Computed values

* NaS in Cmce, orthorhombic, [100]–[010] shear strain: +0.75%: HSE06 hybrid DFT calculated bandgap energy 2.91 eV
* Mg$_2$Nb$_2$O$_7$ in C2/m, monoclinic: DD-r2SCANH calculated bandgap energy 6.19 eV
* CsCl-type RhIn: GW (G₀W₀@PBE) calculated bandgap energy 0.00 eV
* W3S2Se4 in P3m1: GFN1-xTB (tight binding) (remark: doubtful: it relaxed to a cell whose proportions differ from the given one's by over 8%) calculated bandgap energy 1.01 eV
* C$_2$H$_6$Cl$_2$STe in P2$_1$, monoclinic: rVV10 calculated bandgap energy 1.99 eV
* Ni$_3$P$_2$ in P$\bar{4}$m2, tetragonal, in the unit cell of Rh$_3$P$_2$: MS0 calculated bandgap energy 0.00 eV
* Pb4SO7 in R3: DFT (PBEsol) calculated bandgap energy 0.00 eV
* 2H-CuAlO$_2$ in P6$_3$/mmc, hexagonal, [1$\bar{1}$00]–[0001] shear strain: +4.5%: MN12-SX calculated bandgap energy 3.66 eV
* Sr2CaNP in Imma: HSE06 hybrid DFT calculated bandgap energy 1.32 eV
* TaZnAl$_2$ in P4/mmm, tetragonal: HSE06 hybrid DFT calculated bandgap energy 0.00 eV
* Ni2AgS4 in P2/m, at 9 GPa: DFT (PBEsol) (remark: doubtful: it relaxed to a cell whose proportions differ from the given one's by over 8%) calculated bandgap energy 0.00 eV
* MgCN$_2$ in R$\bar{3}$m, rhombohedral, [0001] axis strained by -3%, remaining dimensions unchanged: TM calculated bandgap energy 4.03 eV
* Nb$_6$FeBi$_2$ in P$\bar{6}$2m, hexagonal: HSE06 hybrid DFT calculated bandgap energy 0.00 eV
* Sr2NF in Fd-3m: vdW-DF-cx calculated bandgap energy 1.52 eV
* CuZnGa$_2$ in Cmcm, orthorhombic, (010) biaxial strain, ε = -1%: MS0 calculated bandgap energy 0.00 eV
* W$_3$CAs in Cmcm, orthorhombic: DFT-LDA calculated bandgap energy 0.00 eV